Mo3Fe3Al2C2 (P-4m2) by r2SCAN -> density of states within about 0.4 eV of the Fermi level 0.692 states/eV per atom, spin polarisation near the Fermi level -27.24 %, largest spin moment on one atom 2.416 μB
ZrGa3 (I4/mmm, tetragonal), Al_Ga center (site 2 of 2), 6.67% Al by r2SCAN -> density of states within about 0.4 eV of the Fermi level 0.285 states/eV per atom
TaMo2CuAl7 (Cm) by PW91 -> density of states within about 0.4 eV of the Fermi level 0.410 states/eV per atom
ordered Pt2Ge0.25Si0.75 (C2/m, monoclinic) by PBEsol -> density of states within about 0.4 eV of the Fermi level 0.268 states/eV per atom
ordered Hf0.5Ti0.5Si2 (F222, orthorhombic) by r2SCAN -> density of states within about 0.4 eV of the Fermi level 0.312 states/eV per atom
RuIr2NiSi8 (Cmmm, orthorhombic), Ga_Ir center, 1 in 4 by PBEsol -> density of states within about 0.4 eV of the Fermi level 0.289 states/eV per atom
TaAs (P-6m2, hexagonal) by rev-vdW-DF2 -> density of states within about 0.4 eV of the Fermi level 0.169 states/eV per atom
Hf3TaWC5 (Imm2) by PBEsol -> density of states within about 0.4 eV of the Fermi level 0.293 states/eV per atom, energy of mixing from Ta4WC5 and Hf4WC5 in the Immm structure -7.461 meV/atom